Calculated properties

clean 2×1-reconstructed Si(001) surface, band of the wag of SiH2 bonded to two Si (mixed with the twist of SiH2 bonded to two Si; one mode per cell) at the reacting site after the step Si2H6(g) → Si2H5* + H* (at the two atoms of one dimer (bare Si and bare Si)), computational cell 2.4 nm² in area; r²SCAN+rVV10 (remark: not checked against measurements; this method's intensities are noisy on Si and Ge, and weak ones by twofold or more; the product may have lower forms); infrared band strength per cell for out-of-plane polarisation: 1.6 km/mol
corundum (aluminum(III) oxide), F_{O}–V_{O}, charge -1, atom: F with 3 Al at 1.73 to 2.14 Å, part of the defect; r2SCAN meta-GGA (remark: leaves out electrons in basins with no nucleus); ground-state Bader charge of F: -0.96 e
gas-phase dissociation GaMe2(NH2) → GaMe2 + NH2; PBE0-D3(BJ)//ωB97X-D3(BJ) (remark: not checked against measurements); D_0: 3.85 eV
SiO2(101) (α-cristobalite, single SiOH: 4.9 nm⁻²), C atom (in a molecule with no bond to the surface; bonded to 3 H and Hf) of intact adsorbed Hf(MeCp)2Me(OMe), at a coverage of 0.61/nm²; r²SCAN+rVV10; shortest C–H bond length: 1.09 Å; maximum C–H bond length: 1.10 Å; d(C–Hf): 2.25 Å; height relative to the topmost heavy atom of the surface before adsorption: 4.9 Å
Rh7B3 in P63mc, r2SCAN structure; DFT (PBEsol); average Fermi velocity: 1.69 ×10⁵ m/s
Cu(111) with an adatom, reaction Cu(tfac)* → Cu(tfac)(g) (tfac = trifluoroacetylacetonate) at the added Cu atom (originally bonded to 3 Cu), 1.37 nm² cell; RPBE//r²SCAN+rVV10 (remark: not checked against measurements); desorption energy (E_des) of the etch product: 1.18 eV
RuCpEt(CO)2 adsorbed on bare Mo(110), 0.89 intact molecules per nm²; r²SCAN+rVV10; deformation energy of the surface: 0.75 eV; adsorbate distortion energy: 4.56 eV; adsorbate-slab interaction energy, excluding deformation energies: -9.61 eV; adsorption energy contribution from nonlocal vdW correlation: -1.07 eV
perovskite SrHfO3 supercell of 8 formula units with 1 Hf replaced by Mg and another 2 by Ta, lowest-energy configuration found, zero stress, space group P-1, pseudocubic axes with a ≤ b ≤ c; DFT (PBEsol) (remark: not checked against measurements); cell parameter a: 4.037 Å; b: 4.039 Å; cell length c: 4.047 Å; formula-unit volume: 65.98 Å3; average inter-octahedral bond angle at the shared anions: 158.6 deg; maximum deviation from 90° of the angles between lattice vectors: 0.2 deg
gaseous PtCl(CO), name: carbonylchloroplatinum; ωB97M-V without VV10//ωB97X-D3(BJ); μ: 3.31 D
HF-mediated Si–O bond scission in the SiO2 model cluster Si(OSiH3)(OH)2-OSiH3 in water, 2 additional explicit water molecules, 1 M etchant, associative mechanism; PBE0-D3(BJ)/SMD//B3LYP-D4 (remark: this method missed its lab check; in ωB97M-V/SMD it lies below a neighboring minimum, so is no barrier from that side); Gibbs free energy of the second transition state (H transfer) relative to the separated reactants at 25 °C: 47.9 kJ/mol
pre-reaction complex for the gas-phase abstraction reaction WO2Cl2 + SiH3 → WO2Cl + SiH3Cl, S = 1/2; PBE0-D3(BJ)//ωB97X-D3(BJ) (remark: not checked against measurements; strong spin-orbit coupling is left out); enthalpy relative to the separated reactants at 298 K: -30.3 kJ/mol
gaseous SeMe(SiH3), name: methyl(silyl)selenium; ωB97X-D3(BJ); zero-point vibrational energy: 1.730 eV
Li2Pt in P6/mmm, r2SCAN structure; r²SCAN+SOC + Boltzmann transport with a constant mean free path (remark: the same calculation in r2SCAN missed its lab check; the lattice has imaginary phonons at 295 K in one or more functionals; so anisotropic that a polycrystal's value can lie far from the mean); Hall carrier concentration nH at 295 K (from the magnitude of the mean RH): 2.23 ×10²² cm⁻³; Hall mobility per nm of mean free path at 295 K: 2.02 cm²/Vs
Ni(CO)2* on the Ni-terminated δ-Ni2Si(100) surface (axes b < a < c); optB88-vdW//rev-vdW-DF2 (remark: the same calculation in rev-vdW-DF2 missed its lab check); E_form using solid Ni and CH4, H2O and H2 gases as references: 2.10 eV
gaseous Mo(PF3)4, name: tetrakis(trifluorophosphine)molybdenum; ωB97M-V without VV10//ωB97X-D3(BJ); μ: 3.81 D
pair of neutral Te atoms in vacuum, head-on impact, CM-frame energies, lowest electronic state obtained; scalar-relativistic r²SCAN (remark: not checked against measurements); classical turning point at 1000 eV: 0.744 Å; classical turning point at 3000 eV: 0.534 Å